Simulation summary

Co1 Mg1 P4 W2 (P-3m1, no. 164); r2SCAN+rVV10; E$_{form}$ -0.53 eV atom⁻¹
Al1 Pt2 Zn1 (I4/mmm, no. 139); DFT-r2SCAN; E$_{form}$ -0.85 eV atom⁻¹
Hg2 Pd1 Sn1 (Cmce, no. 64); r2SCAN+rVV10; E$_{form}$ -0.11 eV atom⁻¹
Ti3Fe2Rh3Sn3 (P3m1); DFT-PBEsol; E$_{form}$ -0.56 eV atom⁻¹
ilmenite-type zinc metagermanate; r2SCAN+U; E$_{form}$ -1.85 eV atom⁻¹
Ga1 Si2 (Pmna, no. 53); DFT-r2SCAN; E$_{form}$ 0.04 eV atom⁻¹
Cu2SiS3 (Imm2); DFT-r2SCAN; E$_{form}$ -0.54 eV atom⁻¹
Li3 Nb1 O3 (Pmn2$_{1}$, no. 31), NSP calculation; DFT-r2SCAN; E$_{form}$ -2.28 eV atom⁻¹
Mg1 N1 Ti3 (Pm-3m, no. 221); DFT-r2SCAN; E$_{form}$ -0.78 eV atom⁻¹
Ge1 Hf2 O6 (Pbcn, no. 60); DFT-r2SCAN; E$_{form}$ -3.10 eV atom⁻¹
B1 C1 Ti2 (P-3m1, no. 164); DFT-r2SCAN; E$_{form}$ -0.94 eV atom⁻¹
Mg2 O5 Ta2 (Im-3m, no. 229); DFT-r2SCAN; E$_{form}$ -2.68 eV atom⁻¹
Al2 Ba2 Te5 (R-3m, no. 166); DFT-r2SCAN; E$_{form}$ -1.08 eV atom⁻¹
B1 Hf3 N5 (P3, no. 143); DFT-r2SCAN; E$_{form}$ -1.57 eV atom⁻¹
O2 Zn3 (R-3m, no. 166); DFT-r2SCAN; E$_{form}$ -1.14 eV atom⁻¹
Au2 Ir1 Se6 W1 (P-1, no. 2); r2SCAN+rVV10; E$_{form}$ -0.30 eV atom⁻¹